Calculated properties

Formula; Symmetry; Theory; Result
ZrCuTlS3; Cmcm; r²SCAN; "Tl rms displacement from equilibrium along a, ⟨u_a²⟩^(1/2), at 298 K 0.146 Å; root-mean-square displacement of thallium atoms along b at 298 K 0.159 Å; root mean square atomic displacement (Tl, ∥ c, 298 K) 0.237 Å; Cu rms displacement from equilibrium along a, ⟨u_a²⟩^(1/2), at 298 K 0.121 Å; root-mean-square displacement of copper atoms along b at 298 K 0.129 Å; root mean square atomic displacement (Cu, ∥ c, 298 K) 0.099 Å"
Pt2Te; P63/mmc; r²SCAN; "root mean square atomic displacement (Pt, ∥ c, 298 K) 0.076 Å; √⟨u_⊥c²⟩ of Pt at 298 K 0.079 Å; root mean square atomic displacement (Te, ∥ c, 298 K) 0.102 Å; √⟨u_⊥c²⟩ of Te at 298 K 0.073 Å"
FeSc2VO6; P1; r²SCAN+U; "V rms displacement from equilibrium along a, ⟨u_a²⟩^(1/2), at 298 K 0.063 Å; root-mean-square displacement of vanadium atoms along b at 298 K 0.063 Å; root mean square atomic displacement (V, ∥ c, 298 K) 0.065 Å; O rms displacement from equilibrium along a, ⟨u_a²⟩^(1/2), at 298 K 0.072 Å; root-mean-square displacement of oxygen atoms along b at 298 K 0.075 Å; root mean square atomic displacement (O, ∥ c, 298 K) 0.078 Å"
sodium orthoplumbate; P-1; r²SCAN; "Na rms displacement from equilibrium along a, ⟨u_a²⟩^(1/2), at 298 K 0.118 Å; root-mean-square displacement of sodium atoms along b at 298 K 0.119 Å; root mean square atomic displacement (Na, ∥ c, 298 K) 0.118 Å; Pb rms displacement from equilibrium along a, ⟨u_a²⟩^(1/2), at 298 K 0.089 Å; root-mean-square displacement of lead atoms along b at 298 K 0.089 Å; root mean square atomic displacement (Pb, ∥ c, 298 K) 0.092 Å"
LiUO2(AsO4)·4H2O; P4/n; r²SCAN+rVV10; "root mean square atomic displacement (As, ∥ c, 298 K) 0.124 Å; √⟨u_⊥c²⟩ of As at 298 K 0.097 Å; root mean square atomic displacement (O, ∥ c, 298 K) 0.144 Å; √⟨u_⊥c²⟩ of O at 298 K 0.145 Å"
IrTi3Sr4O12; P4/m; r²SCAN; "root mean square atomic displacement (Sr, ∥ c, 298 K) 0.081 Å; √⟨u_⊥c²⟩ of Sr at 298 K 0.082 Å; root mean square atomic displacement (Ti, ∥ c, 298 K) 0.068 Å; √⟨u_⊥c²⟩ of Ti at 298 K 0.058 Å; root mean square atomic displacement (Ir, ∥ c, 298 K) 0.044 Å; √⟨u_⊥c²⟩ of Ir at 298 K 0.045 Å"
Cr2Cs6O7; P21/c; r²SCAN+U; "O rms displacement from equilibrium along a, ⟨u_a²⟩^(1/2), at 298 K 0.153 Å; root-mean-square displacement of oxygen atoms along b at 298 K 0.139 Å; root mean square atomic displacement (O, ∥ c, 298 K) 0.162 Å"
HfLaSbO6; P-31c; r²SCAN; "root mean square atomic displacement (O, ∥ c, 298 K) 0.091 Å; √⟨u_⊥c²⟩ of O at 298 K 0.086 Å"
Ca2Mg5Si8O22F2; C2/m; r²SCAN; "Ca rms displacement from equilibrium along a, ⟨u_a²⟩^(1/2), at 298 K 0.087 Å; root-mean-square displacement of calcium atoms along b at 298 K 0.077 Å; root mean square atomic displacement (Ca, ∥ c, 298 K) 0.085 Å; Mg rms displacement from equilibrium along a, ⟨u_a²⟩^(1/2), at 298 K 0.076 Å; root-mean-square displacement of magnesium atoms along b at 298 K 0.070 Å; root mean square atomic displacement (Mg, ∥ c, 298 K) 0.068 Å"
PdRb2Se2; Immm; r²SCAN+rVV10; "Rb rms displacement from equilibrium along a, ⟨u_a²⟩^(1/2), at 298 K 0.141 Å; root-mean-square displacement of rubidium atoms along b at 298 K 0.145 Å; root mean square atomic displacement (Rb, ∥ c, 298 K) 0.137 Å; Pd rms displacement from equilibrium along a, ⟨u_a²⟩^(1/2), at 298 K 0.087 Å; root-mean-square displacement of palladium atoms along b at 298 K 0.097 Å; root mean square atomic displacement (Pd, ∥ c, 298 K) 0.119 Å"
TcRb2F6; P-3m1; r²SCAN; "root mean square atomic displacement (Rb, ∥ c, 298 K) 0.141 Å; √⟨u_⊥c²⟩ of Rb at 298 K 0.130 Å; root mean square atomic displacement (Tc, ∥ c, 298 K) 0.113 Å; √⟨u_⊥c²⟩ of Tc at 298 K 0.101 Å; root mean square atomic displacement (F, ∥ c, 298 K) 0.152 Å; √⟨u_⊥c²⟩ of F at 298 K 0.144 Å"
AlFeO3; Pna21; r²SCAN+U; "Fe rms displacement from equilibrium along a, ⟨u_a²⟩^(1/2), at 298 K 0.063 Å; root-mean-square displacement of iron atoms along b at 298 K 0.064 Å; root mean square atomic displacement (Fe, ∥ c, 298 K) 0.064 Å; Al rms displacement from equilibrium along a, ⟨u_a²⟩^(1/2), at 298 K 0.059 Å; root-mean-square displacement of aluminum atoms along b at 298 K 0.060 Å; root mean square atomic displacement (Al, ∥ c, 298 K) 0.062 Å"
Ba3BO3As; P63/mmc; r²SCAN; "root mean square atomic displacement (Ba, ∥ c, 298 K) 0.112 Å; √⟨u_⊥c²⟩ of Ba at 298 K 0.101 Å; root mean square atomic displacement (B, ∥ c, 298 K) 0.106 Å; √⟨u_⊥c²⟩ of B at 298 K 0.078 Å; root mean square atomic displacement (As, ∥ c, 298 K) 0.102 Å; √⟨u_⊥c²⟩ of As at 298 K 0.110 Å"
NbSr2N3; C2/c; r²SCAN; "N rms displacement from equilibrium along a, ⟨u_a²⟩^(1/2), at 298 K 0.110 Å; root-mean-square displacement of nitrogen atoms along b at 298 K 0.098 Å; root mean square atomic displacement (N, ∥ c, 298 K) 0.098 Å"
MgCaSrAsP; Cmc21; r²SCAN+rVV10; "Mg rms displacement from equilibrium along a, ⟨u_a²⟩^(1/2), at 298 K 0.087 Å; root-mean-square displacement of magnesium atoms along b at 298 K 0.096 Å; root mean square atomic displacement (Mg, ∥ c, 298 K) 0.107 Å; As rms displacement from equilibrium along a, ⟨u_a²⟩^(1/2), at 298 K 0.079 Å; root-mean-square displacement of arsenic atoms along b at 298 K 0.089 Å; root mean square atomic displacement (As, ∥ c, 298 K) 0.117 Å"
PdZnSrF6; P312; r²SCAN; "root mean square atomic displacement (Sr, ∥ c, 298 K) 0.089 Å; √⟨u_⊥c²⟩ of Sr at 298 K 0.105 Å; root mean square atomic displacement (Zn, ∥ c, 298 K) 0.120 Å; √⟨u_⊥c²⟩ of Zn at 298 K 0.096 Å; root mean square atomic displacement (Pd, ∥ c, 298 K) 0.110 Å; √⟨u_⊥c²⟩ of Pd at 298 K 0.092 Å"
MnSO4; Pmn21; r²SCAN+U; "O rms displacement from equilibrium along a, ⟨u_a²⟩^(1/2), at 298 K 0.107 Å; root-mean-square displacement of oxygen atoms along b at 298 K 0.105 Å; root mean square atomic displacement (O, ∥ c, 298 K) 0.109 Å"
Tl3BSe3; P21/m; r²SCAN+rVV10; "Tl rms displacement from equilibrium along a, ⟨u_a²⟩^(1/2), at 298 K 0.200 Å; root-mean-square displacement of thallium atoms along b at 298 K 0.187 Å; root mean square atomic displacement (Tl, ∥ c, 298 K) 0.188 Å; B rms displacement from equilibrium along a, ⟨u_a²⟩^(1/2), at 298 K 0.156 Å; root-mean-square displacement of boron atoms along b at 298 K 0.144 Å; root mean square atomic displacement (B, ∥ c, 298 K) 0.143 Å"
VMg6CaO8; P4/mmm; r²SCAN+U; "root mean square atomic displacement (O, ∥ c, 298 K) 0.070 Å; √⟨u_⊥c²⟩ of O at 298 K 0.068 Å"
2H-niobium(IV) selenide; -; r²SCAN+rVV10; "root mean square atomic displacement (Nb, ∥ c, 298 K) 0.098 Å; √⟨u_⊥c²⟩ of Nb at 298 K 0.073 Å; root mean square atomic displacement (Se, ∥ c, 298 K) 0.093 Å; √⟨u_⊥c²⟩ of Se at 298 K 0.086 Å"
SrVO3; P21/m; r²SCAN+U; "O rms displacement from equilibrium along a, ⟨u_a²⟩^(1/2), at 298 K 0.103 Å; root-mean-square displacement of oxygen atoms along b at 298 K 0.083 Å; root mean square atomic displacement (O, ∥ c, 298 K) 0.104 Å"
zircon-type holmium(III) phosphate; -; r²SCAN; "root mean square atomic displacement (Ho, ∥ c, 298 K) 0.051 Å; √⟨u_⊥c²⟩ of Ho at 298 K 0.063 Å; root mean square atomic displacement (P, ∥ c, 298 K) 0.049 Å; √⟨u_⊥c²⟩ of P at 298 K 0.062 Å; root mean square atomic displacement (O, ∥ c, 298 K) 0.068 Å; √⟨u_⊥c²⟩ of O at 298 K 0.085 Å"
AgCa2BaF8; P-1; r²SCAN; "Ag rms displacement from equilibrium along a, ⟨u_a²⟩^(1/2), at 298 K 0.112 Å; root-mean-square displacement of silver atoms along b at 298 K 0.108 Å; root mean square atomic displacement (Ag, ∥ c, 298 K) 0.099 Å; Ba rms displacement from equilibrium along a, ⟨u_a²⟩^(1/2), at 298 K 0.090 Å; root-mean-square displacement of barium atoms along b at 298 K 0.092 Å; root mean square atomic displacement (Ba, ∥ c, 298 K) 0.101 Å"
monoclinic dilithium sulfate; -; r²SCAN; "Li rms displacement from equilibrium along a, ⟨u_a²⟩^(1/2), at 298 K 0.118 Å; root-mean-square displacement of lithium atoms along b at 298 K 0.123 Å; root mean square atomic displacement (Li, ∥ c, 298 K) 0.127 Å; S rms displacement from equilibrium along a, ⟨u_a²⟩^(1/2), at 298 K 0.094 Å; root-mean-square displacement of sulfur atoms along b at 298 K 0.091 Å; root mean square atomic displacement (S, ∥ c, 298 K) 0.094 Å"
Y6N5; C2/m; r²SCAN; "Y rms displacement from equilibrium along a, ⟨u_a²⟩^(1/2), at 298 K 0.061 Å; root-mean-square displacement of yttrium atoms along b at 298 K 0.060 Å; root mean square atomic displacement (Y, ∥ c, 298 K) 0.060 Å; N rms displacement from equilibrium along a, ⟨u_a²⟩^(1/2), at 298 K 0.072 Å; root-mean-square displacement of nitrogen atoms along b at 298 K 0.072 Å; root mean square atomic displacement (N, ∥ c, 298 K) 0.072 Å"
LaCaNS; R3m; r²SCAN; "root mean square atomic displacement (Ca, ∥ c, 298 K) 0.083 Å; √⟨u_⊥c²⟩ of Ca at 298 K 0.101 Å; root mean square atomic displacement (La, ∥ c, 298 K) 0.078 Å; √⟨u_⊥c²⟩ of La at 298 K 0.073 Å; root mean square atomic displacement (N, ∥ c, 298 K) 0.094 Å; √⟨u_⊥c²⟩ of N at 298 K 0.098 Å"
SnGe3O8; Immm; r²SCAN; "O rms displacement from equilibrium along a, ⟨u_a²⟩^(1/2), at 298 K 0.057 Å; root-mean-square displacement of oxygen atoms along b at 298 K 0.068 Å; root mean square atomic displacement (O, ∥ c, 298 K) 0.072 Å"
MnAg4Sb2S6; P21/c; r²SCAN; "Sb rms displacement from equilibrium along a, ⟨u_a²⟩^(1/2), at 298 K 0.114 Å; root-mean-square displacement of antimony atoms along b at 298 K 0.108 Å; root mean square atomic displacement (Sb, ∥ c, 298 K) 0.111 Å; S rms displacement from equilibrium along a, ⟨u_a²⟩^(1/2), at 298 K 0.115 Å; root-mean-square displacement of sulfur atoms along b at 298 K 0.110 Å; root mean square atomic displacement (S, ∥ c, 298 K) 0.120 Å"
VMgF4; Cmmm; r²SCAN+U; "Mg rms displacement from equilibrium along a, ⟨u_a²⟩^(1/2), at 298 K 0.077 Å; root-mean-square displacement of magnesium atoms along b at 298 K 0.091 Å; root mean square atomic displacement (Mg, ∥ c, 298 K) 0.075 Å; V rms displacement from equilibrium along a, ⟨u_a²⟩^(1/2), at 298 K 0.074 Å; root-mean-square displacement of vanadium atoms along b at 298 K 0.079 Å; root mean square atomic displacement (V, ∥ c, 298 K) 0.074 Å"
MoWFe2Ba4O12; C2; r²SCAN+U; "O rms displacement from equilibrium along a, ⟨u_a²⟩^(1/2), at 298 K 0.088 Å; root-mean-square displacement of oxygen atoms along b at 298 K 0.087 Å; root mean square atomic displacement (O, ∥ c, 298 K) 0.087 Å"
YCrIrO6; P-31c; r²SCAN+U; "root mean square atomic displacement (O, ∥ c, 298 K) 0.085 Å; √⟨u_⊥c²⟩ of O at 298 K 0.077 Å"
calcium-intercalated graphite (CaC6); -; r²SCAN; "root mean square atomic displacement (Ca, ∥ c, 298 K) 0.082 Å; √⟨u_⊥c²⟩ of Ca at 298 K 0.128 Å; root mean square atomic displacement (C, ∥ c, 298 K) 0.094 Å; √⟨u_⊥c²⟩ of C at 298 K 0.046 Å"